Relaxed structures from a DFT study of the aqueous cleavage of the Zr-O bond of Zr(OH)3-OZr(OH)3 (a cluster model of ZrO2) by water; 6 further explicit waters, hydrolysis

They can include metastable forms and fragments. Learned potentials proposed many of the starting structures.

The reactants' complex (20 H, 14 O and 2 Zr atoms, singlet), relaxed in B3LYP-D4 in a continuum of water:
36
pbc="F F F"
O 1.425 3.229 2.364
Zr 0.59 1.721 1.419
O -1.188 2.688 1.052
O 1.934 1.626 -0.139
O -0.417 0.09 0.389
Zr -1.238 -0.333 -1.554
O 0.37 1.199 -2.193
O -2.818 -1.375 -0.843
O 0.086 -1.885 -1.722
O 0.8 0.35 2.909
O 2.592 -1.019 -0.74
O 2.162 -1.867 1.878
O 0.233 -3.437 0.616
O -1.837 -0.083 -3.437
O -2.332 1.623 -1.031
O -1.85 -1.96 1.705
H 1.777 3.984 2.844
H -1.294 3.625 1.271
H 2.626 2.299 -0.217
H 1.056 1.415 -1.493
H -3.749 -1.132 -0.941
H 0.191 -2.385 -2.545
H 2.436 -0.064 -0.563
H 1.137 0.629 3.773
H 1.683 -1.106 2.282
H 1.741 -1.335 -1.121
H -1.155 -2.597 1.413
H 2.412 -1.548 0.979
H 0.929 -2.955 1.121
H 0.185 -2.951 -0.24
H -0.813 -0.56 1.015
H -1.724 0.558 -4.15
H 0.849 0.99 -3.009
H -1.943 2.121 -0.24
H -2.381 -1.827 0.887
H -2.473 2.271 -1.737

The products' complex (20 H, 14 O and 2 Zr atoms, singlet), relaxed in B3LYP-D4 in a continuum of water:
36
pbc="F F F"
O -1.406 2.047 -3.735
Zr -0.806 0.52 -2.662
O 0.017 -1.08 -1.341
O -2.556 0.135 -1.7
O -0.401 -0.703 -4.207
Zr 1.709 0.704 2.086
O -0.083 1.581 0.974
O 3.261 -0.329 2.864
O 0.423 0.551 3.626
O 0.665 1.59 -1.651
O 1.145 -1.044 0.991
O -2.374 0.237 1.028
O -1.162 -2.174 1.693
O 2.48 2.537 2.483
O 2.675 1.106 -0.004
O -1.541 -3.223 -0.8
H -1.651 2.911 -4.082
H -0.553 -1.89 -1.251
H -3.372 0.552 -2.014
H 0.086 1.683 0.002
H 3.394 -1.285 2.809
H -0.483 0.888 3.663
H 1.834 -1.718 0.909
H 0.793 2.499 -1.964
H -2.066 -0.65 1.323
H 0.481 -0.983 -0.442
H -1.523 -2.983 0.158
H -2.497 0.156 0.048
H -1.142 -2.583 2.57
H -0.25 -1.793 1.532
H 0.036 -1.557 -4.073
H 3.037 3.134 1.967
H -0.959 1.097 1.043
H 1.988 1.247 -0.724
H -2.454 -3.062 -1.084
H 3.254 1.883 -0.037

The products' complex (20 H, 14 O and 2 Zr atoms, singlet), relaxed in B3LYP-D4 in a continuum of water:
36
pbc="F F F"
O -1.924 1.482 -3.369
Zr -1.801 -0.101 -2.111
O -1.924 -1.216 -0.337
O -3.661 -0.729 -2.614
O -0.737 -1.48 -3.212
Zr 0.384 0.907 2.415
O -1.583 1.292 1.941
O 0.808 2.626 3.394
O 0.272 -0.147 4.133
O -2.246 1.53 -0.571
O 0.014 -1.071 1.303
O 0.339 0.434 -1.545
O 3.21 -1.319 0.171
O 2.534 0.024 2.389
O 1.121 1.615 0.602
O 1.66 -1.961 -2.137
H -2.225 2.393 -3.262
H -2.727 -1.168 0.201
H -4.075 -1.504 -2.208
H -1.992 1.439 0.406
H 1.006 3.455 2.935
H 0.831 -0.785 4.594
H -0.016 -1.863 1.859
H 2.779 -0.459 1.549
H 1.004 -0.272 -1.686
H -0.769 -1.143 0.639
H 0.775 -1.935 -2.602
H 0.611 0.917 -0.692
H 3.991 -0.945 -0.265
H 2.58 -1.506 -0.558
H -1.211 -2.156 -3.718
H 2.757 -0.572 3.12
H -2.07 1.956 2.452
H -2.103 2.455 -0.82
H 2.321 -1.959 -2.846
H 2.065 1.761 0.45

The reactants' complex (20 H, 14 O and 2 Zr atoms, singlet), relaxed in B3LYP-D4 in a continuum of water:
36
pbc="F F F"
O 1.771 2.742 2.309
Zr 0.665 1.326 1.387
O -0.864 2.542 0.716
O 1.96 1.492 -0.317
O -0.318 -0.173 0.119
Zr -0.997 -0.454 -1.889
O 0.494 1.222 -2.385
O -2.374 -1.787 -1.18
O 0.521 -1.742 -2.296
O -0.227 0.609 3.058
O 2.813 -1.023 -0.838
O 2.05 -0.503 1.773
O 0.615 -2.61 2.662
O -1.815 -0.107 -3.661
O -2.203 1.389 -1.193
O -1.839 -2.273 1.398
H 2.447 3.342 1.969
H -0.837 3.505 0.798
H 2.615 2.204 -0.317
H 1.126 1.411 -1.6
H -3.277 -1.88 -1.511
H 0.79 -1.978 -3.195
H 2.626 -0.052 -0.783
H -0.117 -0.242 3.503
H 1.553 -1.269 2.171
H 2.036 -1.368 -1.338
H -2.5 -1.812 1.934
H 2.398 -0.846 0.913
H 0.424 -2.637 3.612
H -0.264 -2.522 2.225
H -0.717 -0.851 0.703
H -2.259 0.518 -4.246
H 0.093 2.072 -2.625
H -1.733 1.922 -0.468
H -2.149 -2.186 0.454
H -2.507 2.02 -1.862

The reactants' complex (20 H, 14 O and 2 Zr atoms, singlet), relaxed in B3LYP-D4 in a continuum of water:
36
pbc="F F F"
O 1.964 2.726 2.012
Zr 0.719 1.459 1.129
O -0.415 2.664 -0.071
O 2.192 1.435 -0.629
O -0.105 -0.265 0.194
Zr -0.636 -0.864 -1.87
O 0.9 0.395 -2.544
O -2.446 -1.567 -1.193
O 0.51 -2.519 -1.483
O -0.545 1.236 2.715
O 2.577 -2.194 0.196
O 2.154 -0.177 1.847
O -2.857 -0.101 2.948
O -1.159 -1.244 -3.8
O -1.722 1.206 -1.829
O -1.786 -2.164 1.429
H 2.845 2.937 2.34
H -0.14 3.541 -0.374
H 1.82 -2.323 -0.444
H 0.735 1.076 -3.21
H -3.317 -1.152 -1.252
H 0.64 -3.213 -2.144
H 3.347 -2.001 -0.36
H -0.326 1.593 3.588
H 2.325 -0.946 1.219
H 1.736 1.011 -1.451
H -2.156 -2.045 0.521
H 3.011 0.086 2.215
H -3.537 0.389 2.461
H -2.027 0.444 2.854
H -0.522 -0.917 0.801
H -0.633 -0.975 -4.566
H 3.023 0.958 -0.488
H -2.652 1.176 -1.555
H -2.257 -1.496 1.98
H -1.262 1.831 -1.185
